Simulation summary

At the PBEsol ΔSCF on r²SCAN geometries level, a Hf atom (bonded to 4 O at 1.95 to 2.06 Å and 1 Cl at 2.35 Å; bonded to the added Cl; 3.5 Å into the amorphous HfO2 from the electrode's outer plane) at Cl on O's site (2.4 Å into the amorphous HfO2 from the electrode's outer plane) in a stack of MIM capacitor with TiN(001) electrodes, amorphous HfO₂ and amorphous SiO₂ dielectrics and 1.7 added O per nm² (remark: atoms' shifts narrowly missed their lab check; one small model of the interface; the stack has a lower, rebuilt form; includes a wider rearrangement of the stack; a final state screened by an electron from the metal, up to 1 eV under the poorly screened one; the oxide's binding energies are probably too high) shows a Hf 4f binding-energy shift from gaseous HfF₄ (Fermi-level reference for the solid, vacuum-level reference for the gas) of -8.46 eV.
According to PBEsol ΔSCF on r²SCAN geometries, a Hf atom (bonded to 5 O at 1.99 to 2.22 Å, 1 H at 2.31 Å and 1 Pt at 3.00 Å; bonded to the added H; 3.0 Å into the monoclinic HfO2(010) from the electrode's outer plane) at H on O's site (1.7 Å into the monoclinic HfO2(010) from the electrode's outer plane) in a stack of monoclinic HfO₂(010) with platinum(111) top and bottom electrodes (remark: atoms' shifts narrowly missed their lab check; one small model of the interface; the oxide's binding energies are probably too high) has a Hf 4f binding-energy shift from gaseous HfF₄ (Fermi-level reference for the solid, vacuum-level reference for the gas) of -8.93 eV.